Relaxed structures from a DFT study of randomly placed Pt atoms on Cu sites in CuAl2 (I4/mcm); 2.9 per 100 lattice sites, or 9% of the Cu sites

They can include metastable forms, forms that only their symmetry keeps from distorting, and reference structures, such as a clean host or a free molecule. Many lattices were held, and may come from another functional. Learned potentials proposed many of the starting structures, and made any amorphous part.

A periodic cell (140 Al, 64 Cu and 6 Pt atoms), relaxed in PBEsol with the lattice free:
210
Lattice="-12.0249 -5.9958 4.7881 -6.046 12.0144 -4.843 -3.0507 -9.0327 -12.1279" pbc="T T T"
Cu -9.094 2.975 -15.717
Al -8.151 -0.969 -14.601
Al -10.062 0.942 -14.528
Cu -9.081 -3.031 -13.365
Cu -12.108 -0.02 -13.355
Cu -9.076 2.996 -13.315
Al -14.134 -5.055 -12.201
Al -17.147 -3.961 -12.218
Al -11.129 -3.961 -12.185
Al -13.053 -2.061 -12.16
Al -16.069 -0.979 -12.171
Al -10.061 -0.987 -12.151
Al -3.998 -6.976 -12.054
Al -8.111 -5.053 -12.1
Al -5.088 -3.983 -12.093
Al -19.071 -2.052 -12.136
Al -7.029 -2.092 -12.143
Al -14.157 0.914 -12.114
Al -8.154 0.933 -12.125
Al -11.124 2.024 -12.122
Cu -18.094 -6.014 -11.082
Cu -9.076 -9.025 -11.02
Cu -12.072 -6.021 -11.049
Cu -15.096 -3.02 -10.968
Cu -6.057 -6.027 -10.875
Cu -9.072 -3.004 -10.933
Cu -12.089 -0.012 -10.937
Cu -6.064 -0.013 -10.917
Cu -9.072 2.986 -10.902
Al -10.017 -11.09 -9.756
Al -17.136 -8.075 -9.805
Al -11.128 -8.091 -9.771
Al -14.13 -6.974 -9.771
Al -16.034 -5.059 -9.796
Al -10.013 -5.048 -9.759
Al -19.046 -3.937 -9.782
Al -13.025 -3.946 -9.78
Al -13.048 -9.994 -9.738
Al -6.997 -9.981 -9.749
Al -5.081 -8.065 -9.662
Al -8.108 -6.966 -9.714
Al -4.002 -5.06 -9.683
Al -7.027 -3.977 -9.693
Al -5.099 -2.089 -9.695
Al -17.123 -2.036 -9.748
Al -11.112 -2.046 -9.728
Al -20.161 -0.954 -9.738
Al -14.129 -0.97 -9.746
Al -8.145 -0.956 -9.703
Al -16.055 0.936 -9.709
Al -10.05 0.96 -9.709
Al -13.029 2.041 -9.699
Al -7.02 2.066 -9.692
Al -11.112 3.964 -9.705
Al -8.121 5.051 -9.706
Pt -18.107 -6.017 -8.585
Cu -15.078 -3.005 -8.553
Cu -12.076 -12.042 -8.529
Cu -15.091 -9.03 -8.545
Pt -9.05 -9.038 -8.508
Pt -12.061 -6.015 -8.54
Cu -6.042 -6.024 -8.474
Cu -9.066 -3.008 -8.505
Cu -18.103 0.001 -8.531
Cu -12.087 -0.001 -8.515
Pt -6.059 -0.015 -8.464
Cu -15.081 2.993 -8.484
Cu -9.073 3.001 -8.492
Cu -6.061 5.997 -8.493
Al -17.137 -3.937 -7.354
Al -14.107 -11.056 -7.318
Al -11.119 -9.982 -7.289
Al -13.028 -8.076 -7.31
Al -6.99 -8.079 -7.258
Al -16.021 -6.972 -7.349
Al -9.996 -6.962 -7.271
Al -3.986 -6.969 -7.259
Al -14.122 -5.053 -7.323
Al -8.093 -5.051 -7.286
Al -2.077 -5.064 -7.264
Al -5.08 -3.978 -7.27
Al -11.12 -3.946 -7.295
Al -7.009 -2.079 -7.252
Al -19.065 -2.034 -7.322
Al -13.038 -2.046 -7.329
Al -16.04 -0.956 -7.332
Al -10.029 -0.964 -7.304
Al -14.121 0.948 -7.29
Al -17.131 2.041 -7.3
Al -11.119 2.045 -7.291
Al -5.112 2.064 -7.267
Al -13.028 3.957 -7.28
Al -7.033 3.972 -7.288
Al -10.022 5.05 -7.29
Al -8.105 6.949 -7.274
Al -3.985 -0.968 -7.237
Al -8.123 0.945 -7.243
Al -7 9.939 -7.235
Cu -12.058 -12.02 -6.105
Cu -15.076 -9.008 -6.116
Cu -6.045 -6.019 -6.066
Cu -15.085 -3.016 -6.138
Cu -9.061 -3.005 -6.087
Cu -3.034 -3.015 -6.058
Cu -18.088 -0.002 -6.119
Cu -12.062 -0.008 -6.099
Cu -15.081 3.004 -6.088
Cu -9.059 3.001 -6.085
Cu -12.065 6.011 -6.09
Cu -6.042 5.996 -6.074
Cu -9.054 9.007 -6.063
Cu -9.053 -9.022 -5.998
Cu -12.06 -6.021 -6.032
Cu -6.044 -0.008 -5.969
Al -13.03 -9.979 -4.897
Al -14.111 -6.982 -4.883
Al -16.008 -5.053 -4.914
Al -3.99 -5.061 -4.862
Al -10.001 -5.045 -4.879
Al -7.009 -3.971 -4.874
Al -13.018 -3.947 -4.916
Al -17.116 -2.037 -4.924
Al -11.094 -2.044 -4.884
Al -14.108 -0.956 -4.921
Al -16.031 0.947 -4.903
Al -10.016 0.956 -4.888
Al -19.055 2.039 -4.905
Al -13.015 2.047 -4.894
Al -17.136 3.94 -4.91
Al -11.109 3.963 -4.885
Al -5.086 3.958 -4.878
Al -14.112 5.052 -4.885
Al -8.1 5.057 -4.874
Al -10.017 6.964 -4.872
Al -7.017 8.034 -4.858
Al -11.104 -8.076 -4.845
Al -8.082 -6.967 -4.842
Al -5.082 -2.079 -4.829
Al -8.108 -0.967 -4.838
Al -2.08 -0.976 -4.849
Al -3.983 0.945 -4.842
Al -7.012 2.054 -4.835
Cu -15.063 -9.019 -3.688
Cu -12.042 -6.007 -3.684
Cu -6.031 -6.012 -3.653
Cu -15.066 -2.994 -3.728
Cu -9.047 -3.01 -3.662
Cu -12.055 0.003 -3.687
Cu -15.063 3 -3.693
Cu -9.062 3.003 -3.677
Cu -12.06 6.012 -3.679
Cu -6.041 6.009 -3.653
Cu -3.019 -3.029 -3.638
Cu -6.048 -0.009 -3.625
Pt -3.026 3.012 -3.628
Cu -9.052 9.003 -3.638
Al -13.017 -8.069 -2.485
Al -9.984 -6.966 -2.46
Al -14.098 -5.04 -2.526
Al -8.075 -5.049 -2.453
Al -11.089 -3.948 -2.475
Al -13.014 -2.037 -2.512
Al -10.009 -0.964 -2.454
Al -16.024 -0.938 -2.512
Al -8.1 0.947 -2.458
Al -14.095 0.958 -2.493
Al -17.113 2.039 -2.502
Al -11.102 2.043 -2.475
Al -13.012 3.966 -2.486
Al -7.012 3.973 -2.47
Al -16.008 5.064 -2.462
Al -10 5.062 -2.479
Al -14.092 6.978 -2.465
Al -11.097 8.049 -2.453
Al -5.063 -3.962 -2.442
Al -6.995 -2.062 -2.444
Al -3.982 -0.978 -2.44
Al -2.073 0.938 -2.377
Al -5.091 2.06 -2.405
Al -3.977 5.069 -2.405
Al -8.085 6.963 -2.439
Cu -15.059 -3.008 -1.359
Cu -12.055 -6.007 -1.338
Cu -12.056 -0.009 -1.268
Cu -15.068 3.008 -1.305
Cu -9.045 3.005 -1.28
Cu -12.046 6.007 -1.262
Cu -9.039 -3.011 -1.241
Cu -6.021 -0.003 -1.249
Cu -3.006 2.994 -1.113
Al -9.978 -5.051 -0.056
Al -12.979 -3.928 -0.081
Al -8.083 -0.958 -0.051
Al -14.098 -0.934 -0.078
Al -16.029 0.958 -0.101
Al -10.002 0.959 -0.075
Al -12.992 2.051 -0.098
Al -6.978 2.057 -0.081
Al -17.121 3.958 -0.058
Al -6.975 -3.951 -0.039
Al -5.05 -2.055 -0.039
Al -11.072 -2.035 -0.033
Al -2.052 -0.975 0.027
Al -3.964 0.95 0.005
Pt -12.035 -6.009 1.169
Cu -9.013 -2.994 1.18
Cu -12.027 0.026 1.158
Al -11.073 -3.942 2.403
Al -12.979 -2.034 2.389
Cu -12.027 -5.99 3.68

A periodic cell (140 Al, 64 Cu and 6 Pt atoms), relaxed in PBEsol with the lattice free:
210
Lattice="-2.9838 -3.0793 -12.1777 -3.0043 -15.0579 2.357 -14.9569 3.0154 2.4606" pbc="T T T"
Cu -5.957 -6.102 -10.979
Cu -2.986 -3.079 -10.959
Cu -8.964 -3.092 -10.94
Al -6.914 -16.089 -9.843
Al -8.029 -13.056 -9.819
Al -9.917 -11.134 -9.817
Al -6.941 -10.06 -9.791
Al -5.047 -8.137 -9.799
Al -8.002 -7.052 -9.778
Al -11.016 -8.158 -9.742
Al -9.903 -5.133 -9.715
Al -3.944 -5.101 -9.748
Al -6.932 -4.053 -9.748
Al -12.914 -4.024 -9.724
Al -11.006 -2.12 -9.692
Al -5.03 -2.13 -9.711
Al -14.016 -1.033 -9.686
Pt -8.968 -15.128 -8.597
Cu -11.959 -12.104 -8.636
Cu -5.987 -12.097 -8.57
Cu -14.961 -9.078 -8.578
Cu -8.97 -9.075 -8.569
Cu -17.954 -6.087 -8.634
Cu -5.979 -6.073 -8.548
Cu -14.95 -3.085 -8.506
Cu -8.96 -3.069 -8.518
Cu -2.985 -3.048 -8.525
Cu -11.964 -6.072 -8.447
Al -11.022 -16.089 -7.358
Al -12.921 -14.171 -7.382
Al -9.893 -13.042 -7.393
Al -14.014 -11.132 -7.426
Al -8.007 -11.108 -7.357
Al -11.002 -10.036 -7.412
Al -15.892 -7.03 -7.366
Al -18.918 -14.161 -7.327
Al -6.917 -14.153 -7.345
Al -15.914 -13.062 -7.294
Al -19.991 -11.141 -7.31
Al -17.008 -10.052 -7.331
Al -5.056 -10.034 -7.331
Al -18.902 -8.14 -7.341
Al -12.927 -8.12 -7.323
Al -6.94 -8.113 -7.343
Al -9.902 -7.024 -7.315
Al -3.932 -7.015 -7.317
Al -14.001 -5.101 -7.275
Al -7.999 -5.103 -7.318
Al -17.007 -4.005 -7.337
Al -11.01 -4.011 -7.288
Al -5.026 -4.027 -7.322
Al -12.928 -2.094 -7.269
Al -6.929 -2.106 -7.267
Al -15.907 -1.015 -7.294
Al -9.936 -1.035 -7.284
Cu -11.964 -12.102 -6.289
Cu -14.96 -9.096 -6.155
Cu -14.966 -15.122 -6.113
Cu -8.982 -15.103 -6.067
Cu -17.956 -12.111 -6.102
Cu -5.983 -12.091 -6.147
Cu -8.979 -9.077 -6.133
Pt -17.947 -6.068 -6.108
Cu -11.95 -6.06 -6.076
Cu -5.97 -6.077 -6.113
Cu -8.971 -3.067 -6.093
Cu -14.96 -3.047 -6.081
Cu -2.998 -3.049 -6.094
Cu -11.961 -0.04 -6.05
Al -11.042 -14.166 -4.959
Al -14.041 -13.05 -4.97
Al -9.897 -11.127 -4.975
Al -12.898 -10.004 -5.006
Al -6.935 -16.062 -4.916
Al -17.011 -14.15 -4.89
Al -5.036 -14.13 -4.932
Al -19.992 -13.062 -4.911
Al -8.008 -13.057 -4.912
Al -15.938 -11.122 -4.921
Al -3.964 -11.121 -4.89
Al -18.917 -10.058 -4.896
Al -6.939 -10.037 -4.927
Al -17.016 -8.136 -4.895
Al -10.991 -8.086 -4.893
Al -5.042 -8.108 -4.872
Al -13.996 -7.024 -4.914
Al -8.013 -7.03 -4.911
Al -15.895 -5.102 -4.858
Al -9.914 -5.108 -4.877
Al -3.946 -5.086 -4.886
Al -12.923 -4.006 -4.864
Al -6.922 -4.01 -4.902
Al -16.995 -2.074 -4.865
Al -11.02 -2.095 -4.87
Al -14.013 -0.996 -4.858
Al -8.021 -1.004 -4.863
Al -5.027 -2.077 -4.848
Al -15.906 0.925 -4.84
Pt -11.978 -12.068 -3.811
Cu -14.957 -9.069 -3.772
Cu -8.986 -15.096 -3.688
Cu -17.961 -12.085 -3.679
Cu -5.991 -12.078 -3.72
Cu -8.97 -9.066 -3.703
Cu -2.995 -9.062 -3.667
Cu -11.97 -6.048 -3.665
Cu -5.98 -6.048 -3.683
Cu -8.971 -3.05 -3.685
Cu -14.968 -3.046 -3.66
Cu -2.986 -3.032 -3.666
Cu -17.951 -6.063 -3.58
Cu -11.973 -0.038 -3.636
Al -5.037 -16.057 -2.522
Al -12.917 -14.136 -2.482
Al -6.939 -14.131 -2.498
Al -15.932 -13.053 -2.476
Al -9.922 -13.024 -2.477
Al -3.95 -13.042 -2.522
Al -14.033 -11.142 -2.48
Al -8.019 -11.106 -2.507
Al -17.016 -10.026 -2.485
Al -11.028 -10.009 -2.484
Al -5.042 -10.013 -2.488
Al -12.903 -8.089 -2.481
Al -6.939 -8.086 -2.477
Al -15.891 -6.995 -2.455
Al -9.924 -7.01 -2.477
Al -3.948 -7.006 -2.459
Al -8.015 -5.091 -2.483
Al -2.048 -5.071 -2.48
Al -11.027 -3.989 -2.475
Al -5.032 -3.991 -2.463
Al -6.925 -2.061 -2.452
Al -9.942 -0.994 -2.455
Al -13.996 -5.066 -2.445
Al -17.001 -3.991 -2.424
Al -12.931 -2.066 -2.431
Al -0.959 -2.062 -2.436
Al -15.907 -0.98 -2.44
Al -3.949 -0.987 -2.432
Al -14.002 0.936 -2.405
Cu -8.988 -15.084 -1.272
Cu -17.964 -12.085 -1.259
Cu -5.981 -12.07 -1.315
Cu -8.971 -9.059 -1.285
Cu -5.988 -6.034 -1.254
Cu -8.97 -3.03 -1.314
Pt -14.955 -9.061 -1.238
Cu -2.994 -9.048 -1.249
Cu -11.957 -6.023 -1.246
Cu -14.963 -3.018 -1.234
Cu -3 -3.026 -1.234
Cu -11.954 -0.025 -1.202
Cu -5.978 -0.004 -1.19
Pt -11.972 -12.076 -1.149
Al -5.043 -14.123 -0.099
Al -8.016 -13.048 -0.089
Al -3.946 -11.082 -0.08
Al -6.923 -9.992 -0.099
Al -10.997 -8.067 -0.055
Al -8.014 -7.005 -0.053
Al -2.061 -6.996 -0.066
Al -0.955 -3.967 -0.061
Al -11.029 -14.148 0.014
Al -14.045 -13.038 0.009
Al -15.927 -11.117 -0.006
Al -9.904 -11.109 0
Al -12.902 -9.987 0.047
Al -17.018 -8.098 0.02
Al -5.026 -8.066 -0.034
Al -14.018 -6.982 -0.012
Al -15.919 -5.066 -0.016
Al -9.914 -5.091 -0.044
Al -3.953 -5.061 -0.027
Al -12.921 -3.979 -0.035
Al -6.91 -3.971 -0.046
Al -11.033 -2.059 -0.011
Al -5.015 -2.047 0.002
Al -14.011 -0.961 -0.02
Al -8.024 -0.956 -0.011
Al -2.033 -0.98 -0.006
Al -9.942 0.943 0.092
Cu -5.984 -12.056 1.057
Cu -8.973 -9.053 1.138
Cu -17.965 -12.062 1.166
Cu -3.001 -9.041 1.187
Cu -11.981 -6.034 1.171
Cu -5.985 -6.019 1.178
Cu -14.969 -3.015 1.173
Pt -8.973 -3.021 1.208
Cu -11.986 0.002 1.238
Cu -11.986 -12.058 1.324
Cu -14.965 -9.056 1.292
Al -8.036 -11.097 2.323
Al -6.93 -14.128 2.352
Al -15.943 -13.042 2.38
Al -9.931 -13.023 2.444
Al -17.022 -10.016 2.429
Al -11.025 -9.981 2.406
Al -12.936 -8.054 2.435
Al -15.928 -6.989 2.449
Al -9.938 -6.986 2.352
Al -14.01 -5.064 2.38
Al -11.04 -3.963 2.42
Al -12.928 -2.032 2.402
Al -14.046 -11.107 2.488
Al -14 0.973 2.46
Cu -17.969 -12.054 3.6
Cu -11.99 -12.037 3.669
Cu -14.971 -9.033 3.667

A periodic cell (140 Al, 64 Cu and 6 Pt atoms), relaxed in PBEsol with the lattice free:
210
Lattice="12.0862 -6.037 0.0073 -2.9748 -8.9766 12.1173 -2.9905 -8.9787 -12.1231" pbc="T T T"
Cu 9.079 -15.018 -10.916
Al 7.035 -14.069 -9.675
Al 4.015 -12.961 -9.667
Al 2.109 -11.045 -9.734
Al -0.941 -9.923 -9.738
Cu 0.055 -11.978 -8.578
Cu 3.061 -14.998 -8.477
Cu 9.094 -15.019 -8.502
Cu 3.047 -9.013 -8.488
Cu 6.067 -12.01 -8.448
Al 7.034 -15.952 -7.283
Al -0.884 -14.046 -7.3
Al 5.111 -14.049 -7.255
Al 8.116 -12.979 -7.271
Al 2.12 -12.944 -7.288
Al -2.018 -11.032 -7.318
Al 7.02 -9.954 -7.256
Al 1.006 -9.933 -7.289
Al -0.939 -8.049 -7.343
Al 4.027 -11.036 -7.247
Cu 0.022 -5.982 -6.222
Cu 6.081 -18 -6.061
Cu 3.07 -15.005 -6.057
Cu 9.098 -15.016 -6.098
Pt 0.045 -11.993 -6.058
Cu 3.057 -8.987 -6.06
Cu 6.077 -12 -6.044
Al 8.121 -17.053 -4.875
Al -0.887 -15.941 -4.855
Al 7.037 -14.05 -4.869
Al -0.926 -9.927 -4.863
Al 1.007 -8.058 -4.911
Al -2.07 -6.916 -4.943
Al -0.959 -3.914 -4.902
Al 7.05 -20.04 -4.847
Al 2.109 -17.038 -4.847
Al 5.116 -15.957 -4.849
Al 1.024 -14.047 -4.818
Al 4.022 -12.952 -4.842
Al -2.033 -12.894 -4.836
Al 2.115 -11.04 -4.823
Al 8.104 -11.044 -4.838
Al 5.099 -9.956 -4.835
Al 7.026 -8.06 -4.839
Al 4.016 -6.965 -4.849
Pt 0.008 -6.003 -3.759
Cu 9.096 -15.012 -3.728
Cu 6.085 -17.987 -3.635
Pt -2.957 -14.965 -3.632
Cu 3.075 -14.992 -3.633
Cu 6.067 -12.009 -3.624
Cu 3.049 -9 -3.631
Cu 9.075 -9.015 -3.628
Cu 0.056 -11.976 -3.538
Al 2.122 -18.925 -2.451
Al 5.154 -20.038 -2.444
Al -1.984 -17.037 -2.409
Al 4.05 -17.032 -2.421
Al 7.027 -15.951 -2.44
Al -5.031 -15.904 -2.406
Al 1.033 -15.947 -2.429
Al -0.886 -14.048 -2.374
Al 5.116 -14.047 -2.416
Al -3.946 -12.912 -2.404
Al 2.113 -12.949 -2.39
Al 8.121 -12.947 -2.438
Al 10.044 -11.071 -2.422
Al -2.016 -11.035 -2.417
Al 4.025 -11.033 -2.414
Al 7.026 -9.956 -2.418
Al 1.013 -9.938 -2.389
Al 5.101 -8.059 -2.428
Al 11.131 -8.076 -2.425
Al -0.91 -8.046 -2.434
Al 8.101 -6.98 -2.419
Al 2.08 -6.946 -2.432
Al 4.004 -5.066 -2.435
Al 0.965 -3.937 -2.442
Pt 3.089 -20.984 -1.21
Cu 0.066 -17.974 -1.221
Cu 6.097 -18 -1.212
Cu 3.065 -14.993 -1.208
Pt 9.098 -15.016 -1.208
Cu 0.05 -11.999 -1.174
Cu 6.062 -11.995 -1.206
Cu 3.059 -8.998 -1.207
Cu 9.081 -9.016 -1.21
Cu 6.05 -6.027 -1.213
Cu 3.026 -3.007 -1.231
Cu -2.956 -14.98 -1.124
Pt 0.03 -5.975 -1.1
Al 5.157 -21.95 0.02
Al 1.022 -20.028 0.019
Al 7.06 -20.039 0.019
Al -1.969 -18.925 -0.022
Al 4.047 -18.923 0.017
Al 8.139 -17.067 0.022
Al -3.916 -17.035 0.015
Al 2.122 -17.034 -0.002
Al 5.118 -15.955 -0.001
Al -0.886 -15.935 0.009
Al 7.032 -14.055 0.024
Al 1.033 -14.027 0.02
Al 4.022 -12.951 0.009
Al -2.003 -12.919 0.033
Al 8.115 -11.051 0.004
Al 2.107 -11.041 0.018
Al 5.106 -9.958 0.006
Al -0.926 -9.941 0.037
Al 1.007 -8.069 0.042
Al 7.028 -8.059 0.003
Al 4.023 -6.971 0.006
Al 10.031 -6.984 -0.004
Al 2.114 -5.054 0.037
Al 8.107 -5.094 0.025
Al 5.074 -3.978 -0.022
Al -0.956 -3.912 0.049
Al 0.98 -2.036 -0.02
Al -2.062 -6.924 0.069
Cu 0.079 -17.98 1.199
Cu 6.093 -17.992 1.212
Cu -2.959 -14.972 1.216
Cu 3.075 -14.995 1.217
Cu 0.052 -11.976 1.228
Cu 6.079 -12.01 1.211
Cu 3.059 -8.999 1.215
Cu 9.073 -9.024 1.213
Cu 6.06 -6.009 1.217
Cu 3.026 -3.002 1.177
Cu 3.098 -20.98 1.306
Cu 9.099 -15.024 1.316
Cu 0.019 -6.009 1.356
Al 2.118 -18.928 2.45
Al -1.966 -17.025 2.401
Al 4.052 -17.035 2.426
Al -5.024 -15.919 2.397
Al 1.027 -15.946 2.421
Al -0.888 -14.027 2.409
Al 5.115 -14.045 2.427
Al -3.95 -12.915 2.403
Al 2.114 -12.944 2.427
Al 4.028 -11.041 2.427
Al 7.023 -9.96 2.422
Al 1.021 -9.948 2.436
Al 5.107 -8.06 2.428
Al 11.112 -8.071 2.42
Al 8.096 -6.984 2.424
Al 4.016 -5.053 2.399
Al 0.975 -3.928 2.432
Al 5.155 -20.029 2.455
Al 7.031 -15.949 2.459
Al 8.12 -12.972 2.456
Al 10.034 -11.053 2.469
Al -2.002 -11.041 2.46
Al -0.93 -8.058 2.494
Al 2.101 -6.966 2.462
Cu 6.094 -17.99 3.643
Cu -2.956 -14.971 3.576
Cu 3.07 -14.995 3.635
Cu 0.064 -11.986 3.637
Cu 6.072 -12.011 3.626
Cu 3.056 -9.004 3.643
Cu 9.074 -9.011 3.641
Cu 9.1 -15.019 3.682
Cu 0.023 -5.979 3.67
Al 7.054 -20.037 4.801
Al 2.12 -17.034 4.847
Al -0.876 -15.934 4.788
Al 1.031 -14.021 4.845
Al 4.026 -12.954 4.834
Al -1.994 -12.905 4.791
Al 8.123 -11.052 4.829
Al 5.098 -9.961 4.836
Al 8.14 -17.057 4.865
Al 5.123 -15.954 4.851
Al 7.047 -14.056 4.857
Al 2.109 -11.049 4.856
Al -0.929 -9.94 4.861
Al 1.015 -8.056 4.852
Al 7.024 -8.066 4.853
Al 4.014 -6.98 4.852
Al -2.047 -6.941 4.873
Al -0.968 -3.924 4.857
Cu 6.08 -12.002 6.03
Cu 0.023 -6.002 5.994
Cu 6.099 -17.998 6.065
Cu 3.077 -14.995 6.053
Cu 9.102 -15.017 6.085
Cu 0.044 -11.98 6.054
Cu 3.052 -9.011 6.069
Al 5.124 -14.059 7.243
Al -0.87 -14.038 7.209
Al 4.015 -11.052 7.248
Al 7.057 -15.961 7.284
Al 2.096 -12.954 7.269
Al 8.137 -12.972 7.259
Al -1.996 -11.016 7.276
Al 1.007 -9.951 7.279
Al 7.03 -9.949 7.253
Al -0.924 -8.057 7.27
Cu 6.076 -12.008 8.395
Cu 3.087 -14.991 8.48
Cu 9.099 -15.011 8.497
Cu 0.055 -11.995 8.474
Cu 3.065 -9.015 8.487
Al 7.05 -14.072 9.681
Al 4.012 -12.952 9.677
Al 2.099 -11.045 9.691
Al -0.923 -9.944 9.683
Cu -2.967 -8.978 10.899
